DFT results

antipolar orthorhombic (Pbca) ZrO2 with Se on 1.56% of the anion sites, stress-free, Zr32O63Se cell | HSE06 on r2SCAN+rVV10 geometries (remark: not checked against measurements) | HOMO energy relative to the polar Pca2_1 phase, anion-aligned: -0.03 eV | CBO with respect to the polar Pca21 phase, aligned at the anions: -0.14 eV
the reactant complex of the gas-phase reaction Mo(MeCp)(CO)2(NO) + Si(NH2)4 → Mo(NHSi(NH2)3)(CO)2(NO) + MeCpH, singlet; second reactant: a molecular model of an amino group; surface modeled: silicon nitride; MeCpH: 1-methylcyclopentadiene | PW6B95-D3(BJ)//ωB97X-D3(BJ) (remark: not checked against measurements) | H_rel (298 K, separated reactants as zero): -22.0 kJ/mol
amorphous indium gallium zinc oxide with an atomic ratio of In:Ga:Zn = 5:1:3, O atom (bonded to 4 In; 3.20 Å from the defect) at interstitial H (charge +1; as a hydroxyl; nearest metals Ga at 2.5 Å, In at 2.6 Å, In at 2.6 Å, In at 2.9 Å and In at 3.1 Å) | r2SCAN meta-GGA (remark: not checked against measurements; a learned potential made the glass; without the cell's charged background, about 0.2 eV higher per unit of positive charge; with the core hole its sign may differ) | initial-state O 1s binding energy relative to the average for oxygen in the defect-free film: 0.36 eV | defect-induced initial-state shift in the O 1s binding energy of the same atom: 0.17 eV
the gas-phase ligand exchange Ru(Me-amd)2(CO)2 + BCl3 → Ru(Me-amd)Cl(CO)2 + BCl2N(C(CH3)(NCH3))(CH3), Me-amd: N,N'-dimethylacetamidinate | PBE0-D3(BJ)//ωB97X-D3(BJ) (remark: not checked against measurements) | relative enthalpy ΔH of the singlet TS in step 1 of 2 at 298 K (separated reactants as zero): -62.6 kJ/mol
cubic RhAl (rhodium aluminide) (Pm3̄m), Ni in solid solution, chemical potentials bounded by the elemental phases or spontaneous vacancy formation, competing compounds not considered | PBEsol on r2SCAN geometries (remark: the same calculation in r2SCAN missed its lab check) | Q (V_Al mechanism, equilibrium, Rh-rich, from the most stable site): 3.10 eV | equilibrium activation energy Q for diffusion via Al vacancies in the Al-rich limit, measured from its lowest-energy site: 7.27 eV
the first transition state in the aqueous cleavage of the Si-Ge bond of Si(GeH3)2(OH)-GeH3 (a cluster model of SiGe) by OH⁻ with N(CH3)4⁺, 3 further explicit waters, etchant at 1 mol/L, its parts already together, associative path; at this point: Si-O forms | ωB97M-V/SMD//B3LYP-D4 | Si–Ge(leaving group) Wiberg bond index: 0.93 | IAO net charge q(Si) of the central atom: 0.70 e | IAO-derived partial atomic charge on the Ge being displaced: 0.20 e | Wiberg bond order of the Si–O bond being formed: 0.11
hafnium-doped, cation-deficient Zn₀.₆₇Mg₀.₃₃O, hexagonal BN-like polymorph with planarity enforced, 4.17% dopant and 4.17% compensating vacancies on cation sites, relaxed lattice parameters and positions (zero stress), one Zn₂₈Mg₁₆Hf₂O₄₈ SQS, no configurational averaging | r2SCAN+rVV10 (remark: not checked against measurements) | relative energy (wurtzite phase = 0): 11.5 meV per formula unit
cyclo[C(CH₃)(SiH)CHCHCHCH](ads) → cyclo[C(CH₃)(Si)CHCHCHCH](ads) + H(ads) on Si-terminated ZrSi₂(021), axes ordered c < a < b | harmonic transition-state theory on r2SCAN+rVV10//rev-vdW-DF2 (remark: the same calculation in rev-vdW-DF2 missed its lab check on barriers) | 200 °C forward rate constant, log10(k/s⁻¹): 10.9 | 300 °C forward rate constant, log10(k/s⁻¹): 11.7 | 400 °C forward rate constant, log10(k/s⁻¹): 12.2 | log10 of the reverse reaction rate per site in s⁻¹ at unit coverages and 300 °C: 4.8
amorphous indium gallium zinc oxide with an atomic ratio of In:Ga:Zn = 1:3:2, O atom (of a hydroxyl; neighbours Zn at 2.01 Å (which has 4 O), In at 2.21 Å (5 O), Zn at 2.23 Å (4 O); H at 0.971 Å; 0.97 Å from the defect) at interstitial H (charge +1; as a hydroxyl; nearest metals Zn at 2.4 Å, In at 2.5 Å, Zn at 2.6 Å, Ga at 2.8 Å and Zn at 3.5 Å) | LAK ΔSCF on r2SCAN geometries (remark: a learned potential made the glass; without the cell's charged background, about 0.2 eV higher per unit of positive charge) | E_B(O 1s) − ⟨E_B(O 1s, defect-free film)⟩: 1.59 eV
amorphous oxide of In and Ga in the atomic ratio 3:1, In atom (bonded to 6 O at 2.02 to 2.38 Å), defect-free quenched configuration #8 | LAK on r2SCAN geometries (remark: such values missed their lab check, which had only other elements; a learned potential made the glass) | ¹¹⁵In NQCC (C_Q): -324 MHz
amorphous indium gallium zinc oxide with an atomic ratio of In:Ga:Zn = 3:2:1, O atom (bonded to 1 In and 2 Ga; 3.92 Å from the defect) at an O vacancy holding two H (charge +2; as one H on metal and a hydroxyl; the missing O was bonded to 1 In, 1 Ga and 1 Zn; nearest metals Zn at 1.9 Å, Ga at 1.9 Å, In at 2.3 Å, Ga at 3.3 Å and In at 3.7 Å) | r2SCAN meta-GGA (remark: such values missed their lab check; a learned potential made the glass) | ¹⁷O quadrupole coupling constant (C_Q): 4.92 MHz | quadrupolar asymmetry: 0.21
reaction Rh(MeCp)(chd)* → Rh(MeCp)* + chd* on Rh(211) precovered with 7.9 NH per nm², 1.78 nm² cell, chd: 1,3-cyclohexadiene | harmonic transition-state theory on optB88-vdW//rev-vdW-DF2 (remark: the same calculation in rev-vdW-DF2 missed its lab check on clean surfaces' barriers; DFT didn't follow the whole path; may be too fast, as any rise to the separated fragments isn't counted) | 200 °C forward rate constant, log10(k/s⁻¹): -3.3 | 300 °C forward rate constant, log10(k/s⁻¹): -0.3 | 400 °C forward rate constant, log10(k/s⁻¹): 1.7 | log10(reaction probability per collision from the gas) at 300 °C, site blocking by the layer ignored: -7.7